DFT results

Formula, Space group, Theory, K0 [GPa], expt.
wurtzite GaP, P63mc, MACE-MPA-0 (machine-learned potential), 81, "GaP (zincblende, F-43m): bulk modulus = 88.7 GPa"
BaGa2ZrO6, P4/mmm, PET-OMat-S (machine-learned potential), 165, -